{"compound": "KGaGeSe2S2", "space_group": "C2", "method": "PBEsol", "longitudinal wave velocity of the polycrystalline aggregate [km/s]": 3.161, "isotropic aggregate VS [km/s]": 1.790, "ΘD (elastic) [K]": 196.9}
{"compound": "BaY3Pd", "space_group": "Pm-3m", "method": "PET-OMAD-S (machine-learned potential)", "longitudinal wave velocity of the polycrystalline aggregate [km/s]": 3.842, "isotropic aggregate VS [km/s]": 2.133, "ΘD (elastic) [K]": 219.2}